HSE06 ΔSCF on r²SCAN+rVV10 geometries run on amorphous SiO2 bearing 4.1 OH groups per square nanometer, C atom (in a molecule with no bond to the surface; bonded to 3 H and Si; one of 3 alike) of intact adsorbed trimethyl(pyrrolidino)silane, surface concentration Γ = 0.69 nm⁻² (remark: its lab check passed, but had no case like this; one small patch, and a learned potential made the glass; the surface is metastable, as it has a lower form; at best metastable, as a reacted form is lower) finished: C 1s core ionization energy (relative to the vacuum level of the surface with no adsorbate, calibrated using one experimental peak) = 290.07 eV